DFT results

H interstitial near the m-ZrO₂(001)/a-SiO₂ interface, 1.5 Å inside a-SiO₂ from interface 1, coordinated by 1 O (q = +1) or 1 Si (q = -1); HSE06 hybrid DFT (remark: one site in one model; one charge is only metastable; includes a wider rearrangement of the stack; the H stays a proton, with its electrons on the stack's own atoms; not converged with the cell's size; its depth differs with its charge; this method missed its lab check; includes rebonding); optical charge-transition level (0 → +1) above E_V of m-ZrO₂ 3.70 eV; E_rel (q: 0 → +1, after the vertical transition) 1.65 eV; offset ΔQ of the potential energy minima in the configuration coordinate diagram, +1/0 25.6 amu^½ Å